rock-salt Al0.67Sc0.33N doped with 4.17 at.% In (cation basis), stress-free, one quasi-random Al30Sc16In2N48 cell by r2SCAN+rVV10 -> effective coordination number of N 5.8, mean bond length of N 2.107 Å
Ge-substituted Al0.75Sc0.25N in the zinc blende structure, 18.8% of cation sites, charge-balanced by empty cation sites (6.25% of cation sites), stress-free, one quasi-random Al24Sc12Ge9N48 cell by r2SCAN+rVV10 -> effective coordination number of N 3.5, mean bond length of N 1.918 Å
layered hexagonal Ga0.75Sc0.25N alloyed with Lu (16.7% of the cation sublattice), flat layers imposed, stress-free, one quasi-random Ga28Sc12Lu8N48 cell by r2SCAN+rVV10 -> effective coordination number of N 4.1, mean bond length of N 2.065 Å
wz-AlN:Mg,W with 6.25% Mg and 2.08% W as percentages of all cation sites, stress-free, one quasi-random Al44Mg3WN48 cell by r2SCAN+rVV10 -> effective coordination number of N 3.9, mean bond length of N 1.896 Å
zinc blende Ga0.75Sc0.25N with Gd on 8.33% of the cation sites, stress-free, one quasi-random Ga32Sc12Gd4N48 cell by r2SCAN+rVV10 -> effective coordination number of N 3.8, mean bond length of N 2.001 Å
wz-AlN:Mg,Ta with 25% Mg and 12.5% Ta as percentages of all cation sites, (0001) film at +1% biaxial strain, one quasi-random Al30Mg12Ta6N48 cell by r2SCAN+rVV10 -> effective coordination number of N 3.8, mean bond length of N 1.940 Å
layered hexagonal phase of AlN containing boron at 12.5% and yttrium at 12.5% of the cation sites, constrained to stay flat, stress-free, one quasi-random Al36B6Y6N48 cell by r2SCAN+rVV10 -> effective coordination number of N 3.2, mean bond length of N 1.820 Å
zinc blende GaN with Sr on 16.7% of the cation sites and Zr on 16.7% of the cation sites, stress-free, one quasi-random Ga32Sr8Zr8N48 cell by r2SCAN+rVV10 -> effective coordination number of N 3.4, mean bond length of N 1.996 Å